Computed values

formula  space group  functional  remark  result
I4/mmm In(101) on P21/c As2Se3(010)  -  r2SCAN+rVV10 with HSE06 band edges  this method failed a lab check: a barrier's change between two metals on one substrate  n-type barrier height 0.745 eV; p-type barrier height 1.22 eV
W2C(101) (Pbcn) grown on LaSb5O12(10-11) (R-3m)  -  r2SCAN+rVV10  -  shortest interatomic distance across the interface 1.92 Å; interfacial dipole energy -0.748 eV
BaZrO3(100) (Pm-3m) grown on MgTa2O6(100) (P4_2/mnm)  -  r2SCAN+rVV10 with HSE06 band edges  -  VBM of BaZrO3 relative to MgTa2O6 0.569 eV; CBM of BaZrO3 relative to MgTa2O6 0.804 eV
SrSe(100) (Fm-3m) grown on HfS2(0001) (P-3m1)  -  r2SCAN+rVV10 with HSE06 band edges  -  VBM of SrSe relative to HfS2 1.43 eV; CBM of SrSe relative to HfS2 2.52 eV
rhombohedral Hg3AlTe3Br3  R3  r2SCAN+rVV10  -  shear elastic modulus 10 GPa; Young's modulus of elasticity 25 GPa
Ta on top of CdSe(0001)  -  r²SCAN  -  energy per unit interface area 0.121 J/m2
MoO3(100) (Pnma) grown on Ta2O5(110) (C2/c)  -  r2SCAN+rVV10  -  work of interfacial separation 0.389 J/m2; shortest interatomic distance across the interface 2.21 Å; interfacial dipole energy -0.260 eV
TiTc(110) (Pm-3m) grown on WSi2(001) (I4/mmm)  -  r2SCAN+rVV10  -  work of interfacial separation 4.97 J/m2; shortest interatomic distance across the interface 2.32 Å; contact potential V_c -0.0339 eV
Ru(10-10) (P6_3/mmc)/ZnGa2O4(100) (Fd-3m)  -  r2SCAN+rVV10 with HSE06 band edges  this method failed a lab check: a barrier's change between two metals on one substrate  n-type barrier height 0.663 eV; p-type barrier height 3.76 eV
orthorhombic Zr9O10  Amm2  r²SCAN  -  volume 12 Å³/atom
SrF2(110) (Fm-3m) grown on AlInP2(100) (P-4m2) [zincblende (110)], fit 3  -  r2SCAN+rVV10 with HSE06 band edges  -  VBM of SrF2 relative to AlInP2 -4.28 eV; CBM of SrF2 relative to AlInP2 2.61 eV
Mo(110) (Im-3m) grown on WS2(0001) (P6_3/mmc)  -  r2SCAN+rVV10  -  shortest interatomic distance across the interface 2.45 Å; interfacial dipole energy 0.0995 eV